DFT results

r2SCAN+U run on orthorhombic Na₂TiCl₄ (sodium titanium chloride) (space group Pbam) finished: second-order elastic constant C44 = 16.4 GPa, second-order elastic constant C55 = 10.5 GPa, second-order elastic constant C66 = 14.1 GPa
r2SCAN+rVV10 run on monoclinic C₁₃H₁₁Cl₂N₂Sb (space group P2₁/m) finished: N-site Vzz = -5.39 ×10²¹ V/m², EFG asymmetry parameter η at the N site = 0.06, magnitude of the N quadrupole coupling constant = 2.67 MHz, N NQR frequency ν_NQR (highest line) = 2.04 MHz, Sb-site Vzz = -71.1 ×10²¹ V/m², EFG asymmetry parameter η at the Sb site = 0.04
r²SCAN run on rhombohedral KZn₄Sb₃O₁₂ (space group R3) finished: conduction-band density-of-states effective mass = 0.29 m_0, effective density of states at the conduction band edge at 300 K = 3.9e+18 cm^-3, energy offset of the second conduction band from the first = 2.90 eV, hole effective mass mp* = 8.4 m_0, valence-band density-of-states effective mass = 18 m_0, 300 K effective density of valence-band states NV = 1.9e+21 cm^-3
r2SCAN+rVV10 run on tetragonal La₄Bi₂Te (lanthanum bismuth telluride) (space group I4̄2d) finished: La-site Vzz = -4.57 ×10²¹ V/m², EFG asymmetry parameter η at the La site = 0.82, magnitude of the La quadrupole coupling constant = 22.8 MHz, La NQR frequency ν_NQR (highest line) = 4.53 MHz, Bi-site Vzz = 11.7 ×10²¹ V/m², EFG asymmetry parameter η at the Bi site = 0.11